Calculated properties

compound  space group  functional  result  experiment
Mg4BC  P3m1, No. 156  r²SCAN  mass density 2.259 g cm⁻³; average nearest-neighbor distance ⟨dNN⟩ 2.392 angstrom; cell parameter a 2.941 angstrom; cell length c 11.78 angstrom; average bond length from B to its 3 closest atoms 1.698 angstrom; average bond length from C to its 3 closest atoms 1.698 angstrom  -
CsRbAg6S4  C2/m, No. 12  HSE06  mass density 4.209 g cm⁻³; average nearest-neighbor distance ⟨dNN⟩ 2.610 angstrom; cell parameter a 16.35 angstrom; cell length b 5.977 angstrom; cell length c 10.34 angstrom; lattice angle β of the conventional cell 129.1 °  -
Sc2In2AlGa2N7  Cm, No. 8  HSE06  mass density 6.411 g cm⁻³; average nearest-neighbor distance ⟨dNN⟩ 2.096 angstrom; cell parameter a 9.895 angstrom; cell length b 4.464 angstrom; cell length c 6.922 angstrom; lattice angle β of the conventional cell 98.34 °  -
Hf6CN  P312, No. 149  r²SCAN  mass density 12.89 g cm⁻³; average nearest-neighbor distance ⟨dNN⟩ 2.241 angstrom; cell parameter a 5.593 angstrom; cell length c 5.217 angstrom; average bond length from N to its 6 closest atoms 2.239 angstrom; average bond length from C to its 6 closest atoms 2.253 angstrom  -
Nb3VAu2  Amm2, No. 38  r²SCAN  mass density 11.87 g cm⁻³; average nearest-neighbor distance ⟨dNN⟩ 2.762 angstrom; cell parameter a 3.546 angstrom; cell length b 4.234 angstrom; cell length c 13.49 angstrom; average bond length from Nb to its 12 closest atoms 2.904 angstrom  -
MgOsO4  P2/c, No. 13  r²SCAN  mass density 7.098 g cm⁻³; average nearest-neighbor distance ⟨dNN⟩ 1.907 angstrom; cell parameter a 4.551 angstrom; cell length b 5.601 angstrom; cell length c 5.118 angstrom; lattice angle β of the conventional cell 92.33 °  -
Li4Cd4TiAg  P4/m, No. 83  PBEsol  mass density 5.951 g cm⁻³; average nearest-neighbor distance ⟨dNN⟩ 2.828 angstrom; cell parameter a 6.459 angstrom; cell length c 4.235 angstrom; average bond length from Ag to its 12 closest atoms 2.913 angstrom; average bond length from Ti to its 12 closest atoms 2.933 angstrom  -
La3YCo2In2  Cm, No. 8  r²SCAN  mass density 6.687 g cm⁻³; average nearest-neighbor distance ⟨dNN⟩ 2.636 angstrom; cell parameter a 15.38 angstrom; cell length b 3.802 angstrom; cell length c 7.272 angstrom; lattice angle β of the conventional cell 95.05 °  -
LiTi3Co8Si4  Pm-3m, No. 221  PBEsol  mass density 6.873 g cm⁻³; average nearest-neighbor distance ⟨dNN⟩ 2.428 angstrom; cell parameter a 5.619 angstrom; average bond length from Ti to its 8 closest atoms 2.430 angstrom; average bond length from Li to its 8 closest atoms 2.443 angstrom  -
Li6La2Ag7Au  Pm, No. 6  PBEsol  mass density 6.983 g cm⁻³; average nearest-neighbor distance ⟨dNN⟩ 2.686 angstrom; cell parameter a 7.788 angstrom; cell length b 4.497 angstrom; cell length c 9.011 angstrom; lattice angle β of the conventional cell 106.7 °  -
HfTiVS4Te2  Cm  r²SCAN+D3(BJ)  mass density 5.312 g cm⁻³; average nearest-neighbor distance ⟨dNN⟩ 2.479 angstrom; cell parameter a 19.41 angstrom; cell length b 3.572 angstrom; cell length c 5.991 angstrom; lattice angle β of the conventional cell 95.82 °  -
Sr3ZnNb2O9  P-3m1, No. 164  HSE06  mass density 5.639 g cm⁻³; average nearest-neighbor distance ⟨dNN⟩ 2.125 angstrom; cell parameter a 5.667 angstrom; cell length c 6.968 angstrom; average bond length from Nb to its 6 closest atoms 1.975 angstrom  density 5.667 g/cm³ (1:2 ordered hexagonal perovskite, theoretical density from lattice parameters), a = 5.66, c = 6.95 Å (hexagonally ordered perovskite, ceramic)